Calculated properties

We ran PBE+D3(BJ) on hexagonal InBi (space group No. 194) (remark: doubtful) and found that its average band velocity magnitude at E_F is 8.166 10⁵ m/s.

We ran r²SCAN on the (100) surface plane of tetragonal ThRhSi3 (space group No. 107) (6.4 Å slab) and found that its surface energy per unit area is 1.4 J m⁻².

When the (001) surface of moganite (SiO2) (space group C2/c) (10.3 Å film) is calculated with GGA-PBEsol, the CBM depth below vacuum is 4.8 eV. Experimentally, SiO2 (amorphous) has an electron affinity of 0.9 eV (298 K).

When N(O) (site 3 of 3) in orthorhombic ordered Ba0.5Sr0.5TiO3 (space group No. 38) (dopant: N, 16.7%) is calculated with revPBE, the calculated largest gap near E_F is 0.827 eV and the calculated gap between the highest occupied and lowest unoccupied levels is 0.000 eV. Experiment gives Ba0.5Sr0.5TiO3 (alloy, Pm-3m) an optical gap of 3.2 eV (film, spin-coated at 8000 rpm on Si(100), annealed 850 C, reflectance Tauc plot).

We ran GGA-PBE on neutral V(Ge) in cubic GeC7 (space group No. 215) (64-atom host supercell) and found that its total spin magnetic moment of the cell is 2 Bohr magnetons and its largest local magnetic moment (spin contribution) is 0.229 Bohr magnetons.

When the (110) surface of CoNi (space group P4/mmm) (6.9 Å film) is calculated with LDA, the calculated electronic band gap is 0.0 eV.

We ran r²SCAN on neutral V(C) (site 2 of 3) in orthorhombic TiTaNbC3 (space group No. 44) (30-atom host supercell) and found that its DOS within ~0.4 eV of E_F is 0.292 states/eV per atom.

When monoclinic Zn2CdHg3S3Te3 (space group No. 8) is calculated with GGA-PBEsol, the heat of formation is -0.3 eV per atom.

When a nanosheet of Cu3SnO4 is calculated with PBE+D3 (remark: doubtful), the electron work function is 4.7 eV.

When triclinic HfZr2Ti3N6 (space group No. 1) is calculated with r2SCAN+SOC, the DOS within ~0.4 eV of E_F is 0.389 states/eV per atom.

We ran LDA on tetragonal ordered PbS0.5Se0.5 (space group No. 99) (remark: doubtful: it includes the strain energy of another functional's geometry) and found that its heat of formation is -0.5 eV per atom.

We ran PBEsol+D3(BJ) on a sheet of rhombohedral Bi2Se3 (space group R-3m) (3 layers) and found that its ionization potential (IP) is 5.5 eV.

We ran WC on a neutral Ni vacancy in O1-NiO2 (space group P-3m1) (27-atom cell) and found that its total spin magnetic moment of the cell is 4 Bohr magnetons and its largest local magnetic moment (spin contribution) is 0.519 Bohr magnetons.

When GeSb2Se4 (space group R3m) is calculated with AM05, the calculated electronic band gap is 0.2 eV.

When In4Se3S (space group Pmn21) is calculated with r2SCAN+D4, the electron effective mass m* is 0.12 m0.

When the (110) surface plane of B3 AlSb (11.0 Å slab) is calculated with PW91, the calculated minimum direct band gap is 1.240 eV. As measured, bulk AlSb (F-43m) has a smallest direct gap of 2.21 eV (298 K).

We ran GGA-PBE on trigonal HfTi2Si3C6 (space group No. 157) and found that its polycrystalline P-wave velocity is 7.501 km/s, its isotropic aggregate V_S is 3.950 km/s and its elastic Debye temperature θ_D is 570.5 K.

When neutral Se(S) in rhombohedral ordered CdS0.5Se0.5 (space group No. 166) (28-atom host supercell) is calculated with LDA, the DOS within ~0.4 eV of E_F is 0.146 states/eV per atom.

We ran optB86b-vdW on trigonal PtSeTe (space group No. 164) (remark: doubtful: it includes the strain energy of another functional's geometry) and found that its heat of formation is -0.4 eV per atom.

We ran r²SCAN on the (11-20) surface plane of trigonal ordered Mg0.5Cd0.5Te (space group No. 156) (4.6 Å slab) and found that its ionization potential (IP) is 6.1 eV.

When the (10-11) surface of trigonal Te (space group P3121) (17.9 Å film) is calculated with PBE+D3(BJ) (remark: doubtful: it includes the strain energy of another functional's geometry), the surface energy per unit area is 0.8 J m⁻².

When orthorhombic ordered Ba0.5Sr1.5ZrO4 (space group No. 38) is calculated with SevenNet-0 (machine-learned potential), the average volume per atom is 16 Å3/atom.

When the (11-20) surface plane of rhombohedral ordered Cs0.5Rb0.5F (space group No. 166) (6.3 Å slab) is calculated with HSE06@PBE, the calculated electronic band gap is 5.8 eV.

We ran GGA-PBE on the (11-20) surface plane of trigonal ordered AlAs0.5P0.5 (space group No. 156) (9.8 Å slab) (remark: doubtful: it includes the strain energy of another functional's geometry) and found that its surface energy per unit area is 0.7 J m⁻².

When a sheet of Janus SnSSe (space group P3m1) (5 layers) is calculated with r2SCAN+rVV10 (remark: doubtful), the ionization potential (IP) is 5.7 eV.

We ran PBE+D3(BJ) on F(O) (6-fold site) in hexagonal La2O3 (space group No. 164) (doped with 11.1% fluorine and biaxially strained by -1% in the (0001) plane) (remark: doubtful) and found that its total spin magnetic moment of the cell is 0.000 Bohr magnetons and its largest local magnetic moment (spin contribution) is 0.000 Bohr magnetons.

When neutral V(Pb) (site 3 of 3) in monoclinic Pb3Sn2S4Se (space group No. 8) (30-atom host supercell) is calculated with PW91, the calculated largest gap near E_F is 0.321 eV and the calculated gap between the highest occupied and lowest unoccupied levels is 0.000 eV.

We ran GGA-PBEsol on SrCaIr3O8 (space group R3m) and found that its mixing energy relative to Ca2Ir3O8 and Sr2Ir3O8 in the R-3m structure is 3.471 meV atom⁻¹.

We ran GGA-PBEsol on neutral V(C) (next to 5 Ta and 1 Ti) in tetragonal Ta2TiC3 (space group No. 139) (30-atom host supercell) and found that its DOS within ~0.4 eV of E_F is 0.306 states/eV per atom.

When the (0001) surface of alpha-quartz GeO2 (space group P3221) (5.7 Å film) is calculated with RPBE, the ionization potential (IP) is 7.9 eV.

We ran AM05 on Zn substituting for Al in Sc2InAlN4 (space group C2/m) (1 in 4) (remark: doubtful: it includes the strain energy of another functional's geometry) and found that its substitution energy is 3.2 eV.

When tetragonal WGeSi (space group No. 107) is calculated with rev-vdW-DF2, the DOS within ~0.2 eV of E_F is 0.165 states/eV per atom and the average band velocity magnitude at E_F is 4.924 10⁵ m/s.